{"compound": "low-density amorphous InGaZnO₄ (5.24 g/cm³)", "system": "O atom (bonded to 1 In and 2 Ga; 3.10 Å from the defect) at interstitial H (charge -1; as H on metal; nearest metals Ga at 1.6 Å, Zn at 1.8 Å, Ga at 3.0 Å, Zn at 3.2 Å and Ga at 3.3 Å)", "method": "HSE06 on r2SCAN geometries", "remark": "such values missed their lab check; a learned potential made the glass; usually not the lowest form at this charge", "¹⁷O quadrupolar coupling constant C_Q [MHz]": 4.96}